According to r2SCAN, Sc5CoIr4 [P4/mmm, #123] has a universal anisotropy index (5G_V/GR + KV/KR − 6) of 0.05.